DFT results

We ran DFT-PBEsol on Al/P co-doped tetragonal Hf₀.₅Zr₀.₅O₂ (P42/nmc) with 3.12% Al and 3.12% P on the cation sites (unstressed, disorder represented by a single Hf₁₅Zr₁₅AlPO₆₄ quasirandom cell) (remark: not checked against measurements; the tetragonal cell is distorted, and is tetragonal only on average; the cell is held, and may deform if free) and found that its mean optical permittivity is 5.24.
We ran DFT-r2SCAN on potassium at the aluminum position in cubic AlIr in Pm-3m (remark: not checked against measurements; the ideal crystal is unstable in this method; may not be converged with the cell's size) and found that its solution energy (against bulk K and bulk Al) is 5.85 eV.
When interstitial H in the HfSiO₄/Si(001) interface region (4.1 Å into the amorphous HfSiO4 from interface 2, the lower (001) face of Si against HfSiO4, bonded to 1 O at charge +1, bonded to 1 Hf + 1 Si at charge -1) is calculated with DFT-HSE06 (remark: one site in one model; one charge is only metastable; includes a wider rearrangement of the stack; this method missed its lab check), the transition level above valence band of Si (+1/-1) is 1.17 eV, the transition level below conduction band of Si (+1/-1) is -0.04 eV, the transition level above valence band of amorphous HfSiO4 (+1/-1) is 4.40 eV and the transition level below conduction band of amorphous HfSiO4 (+1/-1) is 1.50 eV.
We ran ωB97M-V//r2SCAN+rVV10 on the reaction Hf* + 4 F* + 3 Hdmae(g) → Hf vacancy + HfF(dmae)3(g) + 3 HF(g) (dmae = 2-dimethylaminoethoxide) at a top Hf atom (originally bonded to 6 F) on (100) surface of HfF₄ (1.52 nm² surface cell) (remark: r2SCAN+rVV10 missed its lab check on which materials etch) and found that its overall reaction energy per atom removed is 3.38 eV.